First-principles data

| Formula | Space group | Case | Theory | RPA energy released on O2 uptake [eV per molecule] |
|---|---|---|---|---|
| monoclinic NaSbS2 | - | - | the RPA on a reaction (on r2SCAN's orbitals) | 4.43 |
| SrTiN2 | P4/nmm | - | the RPA on a reaction (on r2SCAN's orbitals) | 7.61 |
| Cd4TeSeS2 | I-4 | reaction: uptake_O2 | the RPA on a reaction (on r2SCAN's orbitals) | 3.78 |
| monoclinic Sc2Se2S | C2/m, No. 12 | - | the RPA on a reaction (on r2SCAN's orbitals) | 6.69 |
| SnSiTe3 | P-31m | - | the RPA on a reaction (on r2SCAN's orbitals) | 8.81 |